| Formula | Symmetry | Method | Remark | Result |
|---|---|---|---|---|
| cubic LiCl (100)/monoclinic BiVO4 (010) junction | - | r²SCAN+rVV10 with HSE06 band edges | - | valence band offset (film relative to the substrate) -0.0605 eV; conduction band offset (film relative to the substrate) 4.69 eV |
| tetragonal Sn (110) on a tetragonal MnAl (001) substrate | - | r²SCAN+rVV10 | - | work of separation W_sep 2.24 J/m²; shortest interatomic distance across the interface 2.71 Å; CPD 0.686 eV |
| hexagonal Nd (0001) on orthorhombic BeSiN2 (100) | - | r²SCAN+rVV10 with HSE06 band edges | this method failed a lab check: a barrier's change between two metals on one substrate; 4f levels left out | n-type barrier height 2.96 eV; p-type barrier height 3.54 eV |
| Au (001) on baddeleyite-structured ZrO2 (001) | - | r²SCAN+rVV10 | this method failed a lab check: a work of adhesion's change between two substrates | work of separation W_sep 0.790 J/m²; interfacial work of adhesion (bounded above by 2γ of the metal) 0.792 J/m²; contact angle (CA) 116 ° |
| kesterite-type Cu2ZnGeTe4 (001)/cubic AlP (100) junction | - | r²SCAN+rVV10 with HSE06 band edges | - | valence band offset (film relative to the substrate) 0.873 eV; conduction band offset (film relative to the substrate) -1.00 eV |
| Tb3Al | Pm-3m, No. 221 | r²SCAN | - | volumetric mass density 7.77 g/cm³; density of states at the Fermi level 0.96 per eV per atom |
| B2 NdZn (110) on a hexagonal ZnO (11-20) substrate | - | r²SCAN+rVV10 | this method failed a lab check: work of separation | work of separation W_sep 2.36 J/m² |
| 1T-TaSe2/WSe2 monolayer junction | - | r²SCAN+rVV10 | - | unrelaxed work of adhesion 0.301 J/m²; vertical distance between the monolayer and the surface 3.43 Å; WF of the contact 4.84 eV |
| a-SnO2/GaN | - | r²SCAN with hybrid band edges | a learned potential made the glass; this method failed a lab check: barrier for electrons | conduction band offset (insulator relative to the semiconductor) -1.19 eV |
| monoclinic Cu6Sn5 (100) on a cubic CdS (110) substrate | - | r²SCAN+rVV10 | - | shortest interatomic distance across the interface 2.27 Å; interface dipole potential step ΔV -0.156 eV |
| Cd2ZnS3 | Imm2, No. 44 | HSE06 with spin-orbit coupling where it matters, averaged at 300 K, over all directions | - | avg. m_h* at the HSE06 level 0.81 m_0 |
| SrSn0.75Ge0.25O3/LaAlO3, coherently strained to (001)-oriented NdGaO3 | - | a dielectric-dependent hybrid + spin-orbit coupling | - | valence band offset (first layer relative to the second layer) -0.602 eV; calculated E_g(first layer) 4.37 eV; calculated E_g(second layer) 5.44 eV |